crystal, space group, system, theory, remark, result
PdGeS3, C2/m, Sb incorporated on the Ge sublattice, DD-RSH-CAM, -, (0/+1) charge transition level above the VBM 1.83 eV; (0/+1) charge transition level below the CBM 0.90 eV; (−1/0) charge transition level above the VBM 2.10 eV; (−1/0) charge transition level below the CBM 0.63 eV
SrTiO3, P4mm, "F on O's site, site 1b at 0.5 0.5 0.02", HSE06 hybrid DFT, "By its imaginary polar vibration the perfect crystal would distort at 0 K, and these numbers are for the undistorted form", (0/+1) charge transition level above the VBM 3.36 eV; (0/+1) charge transition level below the CBM 0.00 eV
β-zinc diphosphide, P21/c, "P vacancy, Wyckoff position 4e at (0.38, 0.57, 0.72)", DD-RSH-CAM, further charges may be stable, (0/+1) charge transition level above the VBM 0.57 eV; (0/+1) charge transition level below the CBM 0.89 eV; (−1/0) charge transition level above the VBM 1.00 eV; (−1/0) charge transition level below the CBM 0.46 eV
hafnium zirconate, P-1, "O vacancy, on the 2i (0.43, 0.17, 0.34) site", HSE06 hybrid DFT, further charges may be stable, (+1/+2) charge transition level above the VBM 3.63 eV; (+1/+2) charge transition level below the CBM 1.80 eV; (0/+1) charge transition level above the VBM 4.11 eV; (0/+1) charge transition level below the CBM 1.32 eV
AlGa7P8, F-43m, H at an interstitial site, DD-RSH-CAM, -, (−1/+1) charge transition level above the VBM 1.26 eV; (−1/+1) charge transition level below the CBM 1.07 eV
CdS, P63mc, interstitial H, HSE06 hybrid DFT, further charges may be stable, (−1/+1) charge transition level above the VBM 2.13 eV; (−1/+1) charge transition level below the CBM 0.04 eV
GaCdSbS, R3m, S-on-Sb antisite defect, HSE06 hybrid DFT, -, (0/+1) charge transition level above the VBM 0.90 eV; (0/+1) charge transition level below the CBM 0.01 eV
Pr5Si2O17Se3F, P-1, "Si vacancy, on the 2i (0.12, 0.72, 0.38) site", HSE06 hybrid DFT, 4f levels left out, (+2/+3) charge transition level above the VBM 1.55 eV; (+2/+3) charge transition level below the CBM 4.03 eV; (0/+2) charge transition level above the VBM 2.08 eV; (0/+2) charge transition level below the CBM 3.50 eV; (−2/0) charge transition level above the VBM 2.24 eV; (−2/0) charge transition level below the CBM 3.34 eV